crystal	case	functional	nearest-neighbour Si–Ru spacing (minimum) [Å]	nearest-neighbour Si–Al spacing (minimum) [Å]	Bader charge on the silicon solute [e]	expansion normal to the boundary relative to the clean boundary [Å]
Si substituting for Ru at the Σ3 (112)[1-10] symmetric tilt grain boundary in CsCl-type RuAl	2.29 solute atoms per nm²	r2SCAN meta-GGA	2.40	2.60	-0.48	-0.02